crystal & symmetry & theory & estimated energy of Ce³⁺'s lowest 4f-5d absorption [eV] \\
\hline
Ba4Mg(CN2)4F2 & P2_1/c & r2SCAN+U ΔSCF, scaled to measurement & 3.64 \\
yttrium aluminum monoclinic & P2_1/c & r2SCAN+U ΔSCF, scaled to measurement & 3.15 \\